Compound & Symmetry & Case & Functional & Calculated band gap [eV] \\
\hline
tetragonal ClH$_{4}$InNa$_{2}$O$_{4}$ & P4/nmm, #129 & - & GAM & 3.38 \\
trigonal SSe$_{9}$Zr$_{5}$ & P3m1, #156 & biaxial ε$_{∥}$ = -2%, (0001) plane & HSEsol & 0.60 \\